Crystal	Space group	Case	Method	Remark	Defect formation energy [eV]
tetragonal ScZr2InN	#123	neutral point defect O_i, 30-atom supercell, referenced to the pure elements	OFR2	doubtful: it includes the strain energy of another functional's geometry	-4.06
monoclinic ordered Ta0.6Nb0.4W	#10	neutral point defect Nb_W (next to 2 Nb, 2 Ta and 4 W), 40-atom supercell, referenced to the pure elements	HSE06	doubtful: it includes the strain energy of another functional's geometry	0.13
PtV2Te6	-	neutral point defect v_Te (next to 1 Pt and 2 V) in a sheet, 27-atom supercell, referenced to the pure elements	r2SCAN+D3(BJ)	-	1.39
tetragonal CaPdRhGe2	#119	neutral point defect V_Ge, 25-atom supercell, referenced to the pure elements	r²SCAN	-	2.06